Calculated properties

## monoclinic benzene (C6H6) in P21/c, P = 2 GPa
r²SCAN+rVV10 results
electron band mass: 1.18 m_e

## FeCo4Pt8 in C2/m, P = 8 GPa
DFT (PBEsol) results
spin polarization around the Fermi energy: -34.30 %
maximum spin magnetic moment on a single atom: 2.984 μ_B

## Fe4PtPdNi2 in Cmmm
DFT (PBEsol) results
remark: doubtful
magnetocrystalline anisotropy energy E_MCA (positive favors an easy axis): -0.078 meV/atom
uniaxial magnetocrystalline anisotropy constant K_u (positive for easy axis): -1.040 MJ/m³

## V6NiGa in Pm-3
DFT (r2SCAN) results
net magnetic moment μ: 0.34 μB per atom

## Mo2Pt2Se5Te3 in Pm, on the lattice of Hf2Pt2Se5Te3
hybrid DFT (HSE06) results
maximum spin magnetic moment on a single atom: 1.337 μ_B

## MgBi2O6 in P-31m
vdW-DF2 results
bulk modulus B_0: 89 GPa

## Mn2Pt3Ni2 in R3m
MACE-MPA-0 (machine-learned potential) results
atomic volume: 14.1 Å³ per atom

## SrAg2Te2 in P-3m1
hybrid DFT (HSE06) results
calculated direct band gap: 1.716 eV

## NbRuCoTi in F-43m
DFT (r2SCAN) results
remark: not the ground state
Debye temperature from elastic wave velocities: 415.1 K

## Co5Au in Cmmm
DFT (r2SCAN) results
atomic volume: 12.0 Å³ per atom

## PInO3 in Pnma
DFT (r2SCAN) results
calculated direct band gap: 2.418 eV

## copper(I) dicyanamide in Cmcm
HSE06+D3 results
electron band mass: 0.45 m_e

## Pb3Mg2Se5 in R-3m
MACE-MPA-0 (machine-learned potential) results
remark: without LO-TO splitting
highest phonon wavenumber at q = 0 (without LO–TO splitting): 271 cm^-1

## Sr3SnSe in Pm-3m
DFT (PBEsol) results
Hill-averaged shear modulus G_H: 19.68 GPa
polycrystalline Young's modulus (Hill): 48.63 GPa
C11: 83.37 GPa
C12: 4.32 GPa
C44: 11.84 GPa
Voigt-Reuss-Hill Poisson ratio ν_VRH: 0.236

## CoPt4 in I4/mmm, -0.8% biaxial strain in the (001) plane
DFT (PBEsol) results
unit-cell parameter a: 2.699 Å
unit-cell parameter c: 19.35 Å
calculated density: 19.77 g/cm3
mean nearest-neighbour distance: 2.639 Å
smallest first-neighbour distance of cobalt: 2.599 Å
maximum first-shell bond length around cobalt: 2.699 Å

## K2TiPoO6 in Fm-3m
SCAN results
E_f: -1.93 eV/atom